Computed values

r2SCAN+rVV10 predicts that orthorhombic Mg2CdZn2Se5 (#44) has a ΔHf of -1.0 eV per atom.